MgCdHg2Te4 in I-42m by PBEsol -> bulk modulus 40 GPa